Task: estimate the HSE06 hybrid DFT result for an O atom (bonded to 2 Si at 1.67 to 1.69 Å and 1 Hf at 2.48 Å; 0.6 Å into the amorphous SiO2 from the SiO2/HfO2 interface nearest the channel's lower face) in a stack of HfO2/SiO2 on strained Si0.5Ge0.5(001) lattice-matched in plane to Si (remark: one small model of the interface; the alloy is an ordered stand-in).
Answer: intrinsic-atomic-orbital (IAO) charge of O (ground state) -0.91 e

Task: estimate the rev-vdW-DF2 result for a 2-atom silver nucleus on the surface of monolayer MoSe2 (before reaction with the surface) (remark: the same calculation in r2SCAN+rVV10 missed its lab check).
Answer: energy of the heaped or upright form less the flat-lying form 0.03 eV

Q: What does r2SCAN+rVV10 give for the band of the O-H stretch of OH bonded to Ga (one mode per cell) at the reacting site before the step O-H* + Si(OEt)4 → O-Si(OEt)3* + EtOH on amorphous InGaZnO4 with 6.9 OH per nm² (1.2 nm² cell) (remark: not checked against measurements; one small patch, and a learned potential made the glass)?
A: The infrared intensity (per cell, field normal to the surface) is 8.6 km/mol.

Q: What does rev-vdW-DF2 give for an ordered monolayer of the phosphonic acid C12H24F3O3P (R-PO(OH)2 → RPO3H* + ½ H2, R = 12,12,12-trifluorododecyl) on bare Pt(111) (5 molecules per nm², 1 per cell) (remark: not checked against measurements)?
A: The work function of the uncoated surface is 5.98 eV.

Task: estimate the r2SCAN+rVV10 result for a surface Cu atom (bonded to 9 Cu, and to In of the adsorbate; level with the adsorbate-free surface's top heavy atom; one of 2 alike) beside reacted InI3 (split into In (on Cu) and 3 × I (on Cu)) on pristine copper (111) substrate (at a coverage of 1.14/nm²) (remark: other products may be lower).
Answer: shortest bond length Cu-Cu 2.48 Å, longest bond length Cu-Cu 2.55 Å and bond length Cu-In (to the adsorbate) 2.78 Å

Q: What does r2SCAN+rVV10 give for ZrO2:Al,H (P21/c monoclinic) with 3.12% cation-site Al and 1.56% anion-site H (zero stress, one Zr31AlO63H special quasirandom structure (SQS)) (remark: not checked against measurements)?
A: The mean optical permittivity is 4.83.

Task: estimate the r2SCAN+rVV10 result for a supported 2-atom Ta cluster on hydroxylated m-HfO2(-111) bearing 2.3 terminal and 2.3 bridging OH groups per square nanometre (lowest energy found, reactions with the surface allowed) (remark: it reacts with the surface, and a lower structure may well be missing).
Answer: shortest Ta-Ta distance within the cluster 2.52 Å, shortest distance to a surface H atom 1.90 Å, net Bader charge on the cluster 2.16 e, net Hirshfeld spin moment on the cluster 0.0 μB and adhesion energy against the free cluster frozen in this shape (positive if bound) 7.56 eV

Task: estimate the HSE06 on r2SCAN geometries result for an O atom (of a hydroxyl; neighbours Zn at 1.95 Å (which has 4 O), Zn at 2.02 Å (4 O), Zn at 2.30 Å (5 O); H at 0.974 Å; 0.97 Å from the defect) at interstitial H (charge -1; as a hydroxyl; nearest metals Zn at 2.6 Å, Zn at 2.6 Å, Zn at 2.6 Å, Ga at 2.7 Å and Zn at 2.7 Å) in amorphous In-Ga-Zn-O (In:Ga:Zn = 1:3:6) (remark: such values missed their lab check; a learned potential made the glass; metals trap two of the electrons, and in HSE06 such forms are almost never as stable as charge +1; includes a lasting rearrangement of the glass).
Answer: quadrupole coupling C_Q of ¹⁷O -5.17 MHz and field-gradient asymmetry η 0.62

Q: What does G0W0@ωB97X-D3(BJ)//ωB97X-D3(BJ) give for gaseous LaCp2(SH) (name: bis(cyclopentadienyl)(sulfanyl)lanthanum) (remark: not checked against measurements)?
A: The binding energy of occupied level 7 (counted from the highest, with levels of like energy grouped) is 12.5 eV, the binding energy of occupied level 8 (counted from the highest, with levels of like energy grouped) is 13.1 eV, the binding energy of occupied level 9 (counted from the highest, with levels of like energy grouped) is 13.3 eV, the binding energy of occupied level 10 (counted from the highest, with levels of like energy grouped) is 13.7 eV, the binding energy of occupied level 11 (counted from the highest, with levels of like energy grouped) is 17.5 eV and the binding energy of occupied level 12 (counted from the highest, with levels of like energy grouped) is 18.0 eV.

Q: What does r2SCAN ΔSCF on r2SCAN+rVV10 geometries give for a surface Ti atom (bonded to 5 O, and to N of the adsorbate; 1.2 Å below the adsorbate-free surface's top heavy atom; one of 2 alike) beside reacted Hf(NMe2)4 (split into C6H18HfN3 (on O and Ti) and C2H6N (on Ti)) on pristine rutile TiO2(110) (at a coverage of 0.87/nm²) (remark: its lab check passed, but had no case like this; other products may be lower; less sure, as electrons probably drifted into a level that the hole pulls down; less sure for a transition metal in a compound)?
A: The core-level Ti 2p3/2 binding-energy shift (relative to the substrate's own line) is 0.03 eV and the final-state (screening) part of the Ti 2p3/2 shift (relative to the substrate's own line) is -0.14 eV.

Q: What does r2SCAN meta-GGA give for Be substituted at the Ta position in non-crystalline Ru37Ta37N26 (mean across local environments, one per site) (remark: not checked against measurements; a learned potential made the glass; only 2 sites gave a value)?
A: The substitution energy (against bulk Be and bulk Ta) is 1.69 eV.

Q: What does r2SCAN+rVV10 give for one N2 molecule in SnO2 with an amorphous structure (at one cell's bottleneck, in a ring of 6 Sn and 6 O atoms, centred 1.28 Å from the nearest atom of the undisturbed glass, closest contact N to O 2.17 Å) (remark: not checked against measurements; a learned potential made the glass; bonds of the glass change; for the intact gas, which may also react with the glass; a lower path may be missing)?
A: The barrier to permeation (highest point of the easiest path through the glass, relative to the free gas) is 4.81 eV, the barrier to diffusion (highest point of the easiest path through the glass, relative to the lowest site) is 2.84 eV and the zero-point correction to the barrier to permeation is 0.08 eV.

Task: estimate the optB88-vdW on rev-vdW-DF2 geometries result for an ordered monolayer of the phosphonic acid C6H7O3P (R-PO(OH)2 → RPO3* + H2, R = phenyl) on bare Ir(111) (3.93 molecules per nm², 2 per cell) (remark: this kind of calculation missed its lab check; such changes were mostly too negative; noisy by about 0.05 eV).
Answer: change in work function on coating -1.83 eV

Q: What does G0W0@ωB97X-D3(BJ)//ωB97X-D3(BJ) give for gaseous InH2(PH3) (name: dihydrido(phosphine)indium) (remark: not checked against measurements)?
A: The binding energy of occupied level 7 (counted from the highest, with levels of like energy grouped) is 14.2 eV, the binding energy of occupied level 8 (counted from the highest, with levels of like energy grouped) is 14.9 eV, the binding energy of occupied level 9 (counted from the highest, with levels of like energy grouped) is 22.1 eV and the binding energy of occupied level 10 (counted from the highest, with levels of like energy grouped) is 23.6 eV.

Q: What does r2SCAN+rVV10 on rev-vdW-DF2 geometries give for an ordered monolayer of the amine C12H27N (R-NH2 → RNH2*, R = dodecyl) on clean monoclinic ZrO2(001) (2.48 molecules/nm², 2 per cell) (remark: this kind of calculation missed its lab check; such changes were mostly too negative; the surface may rebuild to a lower form; includes a rearrangement of the surface)?
A: The change in work function on coating (the step in the vacuum level, with no band bending) is -1.46 eV.

Q: What does ωB97X-D3(BJ) give for the vapor-phase conversion of IrCl3 to Ir(N(CH3)2)Cl2 by ligand exchange with SiH3N(CH3)2 (byproduct SiH3Cl)?
A: The Ir-N distance (new bond in the first product) is 1.78 Å, the Ir-N Mayer bond order (new bond in the first product) is 1.46, the Hirshfeld charge on the Ir in the first product is 0.15 e, the Si-Cl distance (new bond in the second product) is 2.05 Å, the Si-Cl Mayer bond order (new bond in the second product) is 1.13 and the Hirshfeld charge on the Si in the second product is 0.34 e.

Q: What does HSE06 on r2SCAN geometries give for an O atom (bonded to 3 In; 3.67 Å from the defect) at interstitial H (charge -1; as a hydroxyl; nearest metals In at 2.6 Å, In at 2.7 Å, In at 2.7 Å, In at 2.7 Å and In at 2.7 Å) in amorphous In-Ga-Zn oxide (In:Ga:Zn = 4:1:1) (remark: such values missed their lab check; a learned potential made the glass; the structure isn't a minimum in HSE06; it may ionize in a larger cell; metals trap two of the electrons, and in HSE06 such forms are almost never as stable as charge +1)?
A: The quadrupole coupling C_Q of ¹⁷O is 3.74 MHz.

Q: What does r2SCAN+rVV10 give for the etch step (*Ge)GeH2F + H2O(g) → *GeH + GeH2F(OH)(g) (H2O breaking the last Ge-Ge back bond) on Ge(111) surface with each topmost Ge atom bonded to one H atom (A_cell = 1.25 nm²) (remark: its k-points omit Γ, so the gap may be too wide)?
A: The lowest unoccupied level of the slab (after the step, with any gaseous product gone, relative to vacuum) is -3.20 eV.

Q: What does r2SCAN meta-GGA give for an O atom (bonded to 3 Ga at 1.84 to 1.92 Å) in non-crystalline Ga-Zn oxide of metal composition Ga:Zn = 5:1 (defect-free, melt-quenched sample 8) (remark: such values missed their lab check; a learned potential made the glass)?
A: The quadrupole coupling C_Q of ¹⁷O is 5.16 MHz and the field-gradient asymmetry η is 0.44.

Q: What does RPBE on rescaled r2SCAN geometries give for a single Cl atom inserted into amorphous TiSi (highest transition state along the easiest infinite diffusion path in a single cell, Ti neighbor distances 2.18/2.24/2.35 Å, no ZPVE) (remark: not checked against measurements; a site's energy may be too low, if the glass itself settled; a most stable site has a host atom moved to another place, and a lower one may have been missed; one hop may have a higher saddle; for H in metallic glasses such barriers are mostly above the measured ones; a learned potential made the glass)?
A: The activation energy of diffusion is 2.68 eV.

Task: estimate the HSE06 hybrid DFT result for interstitial Si in zincblende silicon carbide (3C polytype, charge +2, spin 1, about C3v symmetry, nucleus: C with 4 Si at 1.88 to 1.89 Å, 5.67 Å from the atom with the most spin, mean of 9 alike) (remark: the ground state is unsure; the cell is far too small for this state).
Answer: isotropic ¹³C hyperfine coupling a 7.69 MHz, axial ¹³C hyperfine coupling b (A∥ = a + 2b) 0.04 MHz, net spin on the atom (in its Voronoi cell) 0.004 electrons, net s spin on the atom (in its PAW sphere) 0.002 electrons and net p spin on the atom (in its PAW sphere) -0.001 electrons

Task: estimate the ωB97X-D3(BJ) result for the product complex of the gas-phase ligand exchange MoO2I2 + Al(C2H5)3 → MoO2(C2H5)I + Al(C2H5)2I (singlet).
Answer: Mo-I distance (bond that the reaction breaks) 2.97 Å, Mo-I Mayer bond order (bond that the reaction breaks) 0.62, Al-C distance (bond that the reaction breaks) 4.15 Å, Al-C Mayer bond order (bond that the reaction breaks) 0.00, Mo-C distance (bond that the reaction forms) 2.10 Å and Mo-C Mayer bond order (bond that the reaction forms) 1.08

Q: What does r2SCAN meta-GGA give for Ru (ruthenium) in Fm-3m, #225 ([210] tensile deformation with full transverse and shear relaxation) (remark: not checked against measurements; in r2SCAN an instability sets in before the peak)?
A: The engineering tensile strain at the peak stress is 16.1 %.

Task: estimate the ωB97M-V//r2SCAN+rVV10 result for AlEt3 adsorbed on bare β-Si3N4(0001) (coverage 0.67 per nm², reacted: split into Al (on N) and 3 × C2H5 (on Si), 3 Al-C bonds opened) (remark: not checked against measurements; counts from the monomer, though the vapour can be largely dimers; the surface is metastable, as it has a lower form; other products may be lower).
Answer: reactive adsorption energy from the gas (negative if exothermic) -8.62 eV